## ordered Cd0.8Zn0.2Se (R3m)
r²SCAN results
computed Kane energy E_P of the lowest direct interband transition: 6.07 eV